| compound | space group | functional | rigidity modulus [GPa] | Young's modulus E [GPa] |
|---|---|---|---|---|
| BaSn2Bi | Cm | DFT (r2SCAN) | 13 | 33 |
| LaHfRh | Pnma | r2SCAN+rVV10 | 21 | 57 |